DFT results

With HSE06, we obtain for a substitutional germanium impurity at the aluminum site in ordered AlSb$_{0.125}$As$_{0.875}$ (F-43m) (an ordered alloy, on the 16e site with 3 As + 1 Sb neighbours at a mean 2.49 Å) a nearest-neighbor Ge-As distance (charge state +1) of 2.46 Å, a Δr(Ge) from the lattice site, q = +1 of 0.03 Å, a nearest-neighbor Ge-As distance (charge state 0) of 2.52 Å and a Δr(Ge) from the lattice site, q = 0 of 0.06 Å.